Calculations on a t-ZrO2 (101) slab in vacuum (P42/nmc, 6 cation layers) (indexed with a = 3.6 Å, b = 3.6 Å, c = 5.2 Å, no adsorbates, Ca-doped in the first cation layer, 1 Ca on Zr sites and 1 O vacancy per 45 Å² cell) with r2SCAN on r2SCAN+rVV10 geometries (remark: not checked against measurements) yield an E_sol per Ca (rocksalt CaO → monoclinic ZrO2) of -1.374 eV per Ca and a change in vacuum-level offset upon doping (face nearer the dopants minus far face) of -0.53 eV.